Calculated properties

| Compound | Case | Functional | Remark | Result |
|---|---|---|---|---|
| α-cristobalite SiO2(101) slab bearing 4.9 single silanols (≡Si-OH) per square nanometer of surface | band of the symmetric C-H stretch of CH3 bonded to O (3 modes per cell) at the reacting site after the step O-H* + Si(nPr)(OMe)3 → O-Si(OMe)3* + C3H8, 1.6 nm² cell | DFT (PBEsol) | not checked against measurements; the product may have lower forms; rough, from few k-points | in-plane IR intensity per cell (x + y) 100 km/mol |
| Si(111) with a full monolayer of OH groups in on-top sites | band of the Mo-O stretch of O bonded to Mo and Si (mixed with the Si-O stretch of O bonded to Mo and Si; bend of OH bonded to Si; one mode per cell) at the reacting site after the step O-H* + MoO2Cl2 → O-MoO2Cl* + HCl, 1.2 nm² cell | r2SCAN+rVV10 | not checked against measurements; an idealized termination; the product may have lower forms | IR intensity per cell with the field normal to the surface 140 km/mol |
| β-Si3N4(0001) with OH and NH coverages of 6.0 and 6.0 nm⁻² | band of the Si-O stretch of OH bonded to Si (the higher in wavenumber of 2 such; one mode per cell), 1.5 nm² cell | r2SCAN+rVV10 | not checked against measurements | IR intensity per cell with the field normal to the surface 320 km/mol |